DFT results

r2SCAN+rVV10 gives the calcium lead bromide Ca2PbBr6 (C2/m) a calculated minimum direct band gap of 3.859 eV.
r2SCAN gives ordered Zn0.5Hg0.5Se (P3m1) (remark: doubtful: the gap is so narrow that the bands may be crossed or inverted) a calculated minimum direct band gap of 0.131 eV.
HSE06 gives the indium aluminum gallium selenide In2AlGaSe4 (P1) ((001) biaxial strain, ε∥ = +1.6%, ε⊥ = 0) a calculated minimum direct band gap of 1.438 eV.
DD-RSH-CAM predicts that the lanthanum rhodium hydride LaRhH6 (R-3m) has a calculated minimum direct band gap of 3.351 eV.
Measurements on unstrained TiO2 (anatase, I41/amd) find a smallest direct gap of 3.5 eV. SCAN0 gives bronze-phase titanium dioxide (+1% [010] uniaxial strain) a calculated minimum direct band gap of 5.637 eV.
TASK gives nitrogen dioxide (Im-3) (P = 1 GPa) a calculated minimum direct band gap of 3.552 eV.
HSE06 predicts that the barium tin sulfide Ba2SnS3 (P-3m1) has a calculated minimum direct band gap of 2.351 eV.
HSE06 gives K2Na2OSe (P4mm) ((100)-plane biaxial strain: +0.8%) a calculated minimum direct band gap of 2.760 eV.
M06-2X predicts that ordered HgSe0.25Te0.75 (R3m) has a calculated minimum direct band gap of 1.896 eV.
GW (G₀W₀@HSE06) gives Sc2InN3 (C2/c) a calculated minimum direct band gap of 2.723 eV.
HSE06 gives the silver bismuth gallium selenide Ag2BiGaSe4 (I-4) (in the Ag2InGaSe4 lattice) a calculated minimum direct band gap of 2.091 eV.
HSE06 predicts that SrPtSeO6 (P312) (in the SrPtWO6 lattice) has a calculated minimum direct band gap of 3.480 eV.
HSE06 gives indium monoxide (I4/mmm) a calculated minimum direct band gap of 1.627 eV.
r2SCANh predicts that ordered MgSe0.5Te0.5 (P4/mmm) has a calculated minimum direct band gap of 1.992 eV.
DSH gives the magnesium copper aluminum selenide Mg2CuAlSe4 (I-42m) a calculated minimum direct band gap of 3.616 eV.
PBEsol gives rhombohedral barium bismuthate (R-3) (sheared by +2.25% between the [1-100] and [0001] axes) (remark: doubtful: the gap is so narrow that the bands may be crossed or inverted) a calculated minimum direct band gap of 0.944 eV.